compound, symmetry, method, cell volume per atom [Å^3/atom]
monoclinic CaLa2IrO6, #13, DFT (r2SCAN), 15.4
hexagonal Ti3N, #182, DFT (r2SCAN), 13.8
tetragonal CuMg4O5, #139, DFT (r2SCAN), 9.3
orthorhombic ScZrMn3Co, #38, DFT (r2SCAN), 15.5
cubic AsTeBr, #216, r2SCAN+rVV10, 29.6
triclinic Na6Li6Hf4Ti3S18, #2, DFT (r2SCAN), 19.1
chalcopyrite magnesium silicon arsenide, -, r2SCAN+rVV10, 23.2
Bi3WO7, P1, r2SCAN+U, 14.9
monoclinic Y2CoSnO6, #14, HSE06+D3, 11.7
monoclinic Si8C3F22, #5, rev-vdW-DF2, 15.6
tetragonal CuCoInO4, #91, r2SCAN+U, 10.8
orthorhombic GeSe2S, #33, DFT (r2SCAN), 27.4
orthorhombic Mg3B2N4, #25, DFT (r2SCAN), 9.4
orthorhombic BaFe2N2, #72, DFT (r2SCAN), 17.9
triclinic Cu5NbO4, #1, DFT (r2SCAN), 12.2
tetragonal YMgFe2, #99, DFT (r2SCAN), 20.3